Calculated properties

tetragonal ZrS2 in I41/amd by GFN1-xTB (tight binding) (remark: doubtful: it relaxed to a cell whose proportions differ from the given one's by over 8%) => relative energy E_rel (reference: P42/nmc structure) -16.73 meV atom⁻¹
cubic GeS2 in Pa-3 by DFT-r2SCAN (remark: doubtful: it includes the strain energy of another functional's geometry) => relative energy E_rel (reference: P42/nmc structure) 419.8 meV atom⁻¹